DFT results

r2SCAN+rVV10 with HSE06 band edges gives the AuSn(0001) [P63/mmc]/SrTiO3(110) [Pm-3m] interface (remark: this method failed a lab check: a barrier's change between two metals on one substrate) an electron barrier of 0.141 eV and a hole barrier of 3.19 eV.
r2SCAN+rVV10 with HSE06 band edges gives ML TiS3 supported on TaSe2 (remark: this method failed a lab check: a barrier's change between two contacts, against spectra) an electron barrier of 0.816 eV and a hole barrier of 0.300 eV.
r2SCAN+rVV10 with HSE06 band edges predicts that the HfO2(111) [Fm-3m]/BaZrO3(100) [Pm-3m] heterojunction has a valence offset (film less substrate) of -0.166 eV and a conduction offset (film less substrate) of 0.587 eV.
r2SCAN+rVV10 gives a NdRhO3(100) [Pnma]/Ta3N5(001) [Cmcm] junction a work of separation of 2.07 J/m², a shortest distance across of 2.06 Å and an interface dipole of -0.217 eV.
r2SCAN+rVV10 predicts that a Pd(111) coating on YF3(111) has a spacing of 2.06 Å.
r2SCAN+rVV10 predicts that a Sc2Si2O7(110) [C2/m]/Sr3P2O8(0001) [R-3m] junction has a work of separation of 0.778 J/m², a shortest distance across of 2.17 Å and an interface dipole of 2.64 eV.
DFT-r2SCAN gives the Sn/InP(110) interface an interface energy of 0.441 J/m².
HSE06+SOC predicts that Ga0.875In0.125As/In0.5Al0.375Ga0.125As, pseudomorphic on InP(001) has an electron barrier from the first layer into the second of 0.241 eV, a hole barrier from the first layer into the second of 0.337 eV, a calculated first layer's gap of 0.616 eV and a calculated second layer's gap of 1.19 eV.
r2SCAN+rVV10 with HSE06 band edges gives the RbLaSe2(11-20) [R-3m]/SnO2(100) [P42/mnm] heterojunction a valence offset (film less substrate) of 2.21 eV and a conduction offset (film less substrate) of 2.23 eV.
r2SCAN+rVV10 gives Pm-3m RbAu(110) on C2/m Ga2O3(100) a work of separation of 0.757 J/m², a shortest distance across of 2.64 Å and an interface dipole of -1.47 eV.
r2SCAN+rVV10 with HSE06 band edges predicts that R-3m Ca2AsI(10-11) on F-43m GaAs(110) has a valence offset (film less substrate) of 0.445 eV and a conduction offset (film less substrate) of 1.24 eV.
r2SCAN+rVV10 predicts that a KCuO2(010) [Cmcm]/CaSe(100) [Fm-3m] junction has a work of separation of 0.231 J/m², a shortest distance across of 3.16 Å and an interface dipole of -0.847 eV.